LAK on r²SCAN geometries predicts that an O atom (bonded to 1 In, 1 Ga and 1 Zn at 1.86 to 2.05 Å) in a-InGaZnO<sub>4</sub> obtained at a quenching rate of 3 K ps⁻¹ (defect-free, melt-quenched sample 5) (remark: such values missed their lab check; a learned potential made the glass) has a C_Q(¹⁷O) of 4.44 MHz.
HSE06 on r²SCAN geometries predicts that an O atom (bonded to 1 In and 3 Zn at 1.93 to 2.11 Å) in amorphous indium gallium zinc oxide with an atomic ratio of In:Ga:Zn = 2:1:3 (defect-free, melt-quenched sample 2) (remark: such values missed their lab check; a learned potential made the glass) has a C_Q(¹⁷O) of -3.05 MHz.